[HSE06 on r2SCAN geometries] amorphous phase of In-Ga-Zn-O with 5:1:6 cation stoichiometry, Zn atom (bonded to 5 O; to 6 O without the defect; 2.67 Å from the defect) at an O vacancy holding one H (charge +1; as H on metal; the missing O was bonded to 2 In and 2 Zn; nearest metals In at 1.8 Å, In at 2.1 Å, Zn at 2.4 Å, Zn at 2.7 Å and Zn at 2.9 Å) (remark: such values missed their lab check; a learned potential made the glass; includes a lasting rearrangement of the glass): ⁶⁷Zn NMR quadrupolar coupling parameter C_Q = -20.9 MHz
[r2SCAN meta-GGA] amorphous In-Zn oxide (In:Zn = 1:3), Zn atom (bonded to 4 O; 2.34 Å from the defect) at an O vacancy holding two H (charge +2; as one H on metal and a hydroxyl; the missing O was bonded to 1 In and 3 Zn; nearest metals In at 1.9 Å, Zn at 2.2 Å, Zn at 2.2 Å, Zn at 2.3 Å and In at 3.3 Å) (remark: such values missed their lab check; a learned potential made the glass): ⁶⁷Zn NMR quadrupolar coupling parameter C_Q = 28.7 MHz, EFG tensor asymmetry = 0.04
[r2SCAN meta-GGA] amorphous phase of In-Ga-Zn-O with 3:1:2 cation stoichiometry, Zn atom (bonded to 4 O; 2.31 Å from the defect) at interstitial H (charge +1; as a hydroxyl; nearest metals Zn at 2.3 Å, Zn at 2.5 Å, Zn at 2.8 Å, Ga at 3.1 Å and Zn at 3.1 Å) (remark: such values missed their lab check; a learned potential made the glass): ⁶⁷Zn NMR quadrupolar coupling parameter C_Q = 43.3 MHz, EFG tensor asymmetry = 0.70
[LAK on r2SCAN geometries] amorphous In-Zn-O with In:Zn = 1:2, Zn atom (bonded to 3 O; to 4 O without the defect; 2.41 Å from the defect) at an O vacancy (charge 0; the missing O was bonded to 1 In and 3 Zn; nearest metals Zn at 1.7 Å, In at 2.4 Å, Zn at 2.4 Å, Zn at 2.7 Å and Zn at 3.0 Å) (remark: such values missed their lab check; a learned potential made the glass): ⁶⁷Zn NMR quadrupolar coupling parameter C_Q = 46.5 MHz
[HSE06 on r2SCAN geometries] amorphous phase of In-Ga-Zn-O with 1:3:6 cation stoichiometry, Zn atom (bonded to 4 O; 2.81 Å from the defect) at an O vacancy holding one H (charge +1; as H on metal; the missing O was bonded to 4 Zn; nearest metals Zn at 1.8 Å, Zn at 2.1 Å, Zn at 2.7 Å, Zn at 2.8 Å and Ga at 3.5 Å) (remark: such values missed their lab check; a learned potential made the glass): ⁶⁷Zn NMR quadrupolar coupling parameter C_Q = 39.6 MHz
[r2SCAN meta-GGA] amorphous Ga-Zn-O with Ga:Zn = 1:2, Zn atom (bonded to 4 O; 3.98 Å from the defect) at interstitial H (charge +1; as a hydroxyl; nearest metals Zn at 2.4 Å, Zn at 2.5 Å, Zn at 2.6 Å, Zn at 3.2 Å and Zn at 3.2 Å) (remark: such values missed their lab check; a learned potential made the glass): ⁶⁷Zn NMR quadrupolar coupling parameter C_Q = 17.9 MHz, EFG tensor asymmetry = 0.50
[LAK on r2SCAN geometries] amorphous phase of In-Ga-Zn-O with 1:1:2 cation stoichiometry, Zn atom (bonded to 3 O; to 4 O without the defect; 2.50 Å from the defect) at an O vacancy holding two H (charge +2; as one H on metal and a hydroxyl; the missing O was bonded to 1 Ga and 2 Zn; nearest metals Ga at 1.9 Å, Zn at 2.0 Å, Zn at 2.5 Å, Ga at 3.3 Å and Zn at 3.4 Å) (remark: such values missed their lab check; a learned potential made the glass): ⁶⁷Zn NMR quadrupolar coupling parameter C_Q = 51.8 MHz
[r2SCAN meta-GGA] amorphous InGaZnO4 quenched at 270 K/ps, Zn atom (bonded to 4 O; 3.61 Å from the defect) at an O vacancy with one H 3.5 Å away (charge -1; as H on metal; the missing O was bonded to 1 In and 3 Zn; the metals nearest to the vacant site are In at 1.6 Å, In at 1.8 Å, Zn at 2.0 Å, Zn at 3.6 Å and In at 3.9 Å) (remark: such values missed their lab check; a learned potential made the glass; metals trap two of the electrons, and in HSE06 such forms are almost never as stable as charge +1; includes a lasting rearrangement of the glass): ⁶⁷Zn NMR quadrupolar coupling parameter C_Q = 41.7 MHz, EFG tensor asymmetry = 0.31